(0 0 1)-oriented NaCl-type TlBr surface, slab thickness = 16.9 Å by PBE0@PBE → electron affinity χ 2.45 eV
(11-20)-oriented In<sub>2</sub>AlSbAs<sub>2</sub> surface [P3m1], slab thickness = 4.4 Å by PBE+D3(BJ) → electron affinity χ 3.66 eV